Zr-Ta-Co-Ni compound ZrTaCoNi3 (Cm), Cm ordering, 42% unlike pairs; vdW-DF3-opt2; density of states within about 0.4 eV of the Fermi level: 1.144 states/eV per atom
C3GeSi10 (R3m); r2SCAN+rVV10; density of states within about 0.4 eV of the Fermi level: 0.117 states/eV per atom
Cr4Al11 (P-1), +3.6% uniaxial strain along [100]; DFT-PBEsol; density of states within about 0.4 eV of the Fermi level: 0.549 states/eV per atom; spin polarisation near the Fermi level: -26.70 %; largest spin moment on one atom: 1.605 μB; energy relative to the unstrained cell: 9.828 meV/atom; uniaxial stress, positive in tension: 6.162 GPa
Mg-Ag-Au-Zn compound Mg2AgAu3Zn10 (Cm); hybrid DFT (HSE06); density of states within about 0.4 eV of the Fermi level: 0.236 states/eV per atom
C7Ge8Sn (P3m1); r2SCAN+rVV10; density of states within about 0.4 eV of the Fermi level: 0.193 states/eV per atom
Cu2GeTe4Zn (Ama2); DFT (r2SCAN); density of states within about 0.4 eV of the Fermi level: 0.347 states/eV per atom; energy relative to the I-4 order: 56.99 meV/atom
Zr8CuNiGa2 (P422); v2-sregTM; density of states within about 0.4 eV of the Fermi level: 1.245 states/eV per atom
Ag5Pt5Sn2 (Pmmm); rSCAN; density of states within about 0.4 eV of the Fermi level: 0.434 states/eV per atom
Sc3Ag3VSe8 (R-3m); DFT-PBEsol; density of states within about 0.4 eV of the Fermi level: 0.379 states/eV per atom; spin polarisation near the Fermi level: 63.47 %; largest spin moment on one atom: 1.358 μB
Ru6Cd5P (ruthenium cadmium phosphide) (Immm), pressure: 20 GPa; rev-vdW-DF2; density of states within about 0.4 eV of the Fermi level: 1.068 states/eV per atom; largest spin moment on one atom: 0.000 μB
S3SeTa8 (I4mm); r2SCAN+D3(BJ); density of states within about 0.4 eV of the Fermi level: 0.490 states/eV per atom
Mo2ReSnS8 (molybdenum rhenium tin sulfide) (Pmm2), Pmm2 ordering, 57% unlike pairs; HSE06+D3(BJ); density of states within about 0.4 eV of the Fermi level: 0.193 states/eV per atom
Ti3Rh6In2Sn (Immm); DFT (r2SCAN); density of states within about 0.4 eV of the Fermi level: 0.410 states/eV per atom
Cd2SnS3 (cadmium tin sulfide) (C2/m), atomic ordering with Immm symmetry; rev-vdW-DF2; density of states within about 0.4 eV of the Fermi level: 0.125 states/eV per atom
Ti4PbC3 (titanium lead carbide) (P63/mmc); DFT-PBEsol; density of states within about 0.4 eV of the Fermi level: 0.328 states/eV per atom
Pt3S3Se5Ta (P3m1); r2SCAN+D3(BJ); density of states within about 0.4 eV of the Fermi level: 0.302 states/eV per atom; shear modulus (Hill average): 28.45 GPa; Young's modulus (Hill average): 70.51 GPa; elastic constant C11: 164.3 GPa; elastic constant C12: 49.22 GPa; elastic constant C13: 23.19 GPa
Mn-Pt-Ni compound Mn3Pt4Ni (Cmmm), under uniaxial strain of +3.6% in the [100] direction; SOGGA; density of states within about 0.4 eV of the Fermi level: 0.889 states/eV per atom; largest spin moment on one atom: 3.512 μB
Pu-In compound PuIn3 (P4/mmm); hybrid DFT (HSE06) (remark: not the ground state); density of states within about 0.4 eV of the Fermi level: 0.410 states/eV per atom; largest spin moment on one atom: 4.971 μB
Co-Pt-Pd compound Co2PtPd (P4/mmm), moments aligned ferromagnetically; hybrid DFT (HSE06); density of states within about 0.4 eV of the Fermi level: 0.432 states/eV per atom; spin polarisation near the Fermi level: -50.75 %; largest spin moment on one atom: 2.384 μB
CrNbTaTiW4 (Cm); HSE12s; density of states within about 0.4 eV of the Fermi level: 0.720 states/eV per atom
W2Pt2AgAu (Imma); DFT (r2SCAN); density of states within about 0.4 eV of the Fermi level: 0.405 states/eV per atom
Ir3Rh3Pt2Al8 (Fmm2), Fmm2 order with 57% unlike pairs; DFT-PBEsol; density of states within about 0.4 eV of the Fermi level: 0.268 states/eV per atom
AlGa3Sn4S4 (aluminum gallium tin sulfide) (Pm), pressure: 1.5 GPa; hybrid DFT (HSE06) (remark: doubtful: the cells may differ in a second way, such as a distortion that only some of them made, so their differences needn't come from the stated change); density of states within about 0.4 eV of the Fermi level: 0.257 states/eV per atom
In-Sn-Bi compound InSnBi (Pnma), (010) biaxial strain, ε = +1.5%; OFR2; density of states within about 0.4 eV of the Fermi level: 0.563 states/eV per atom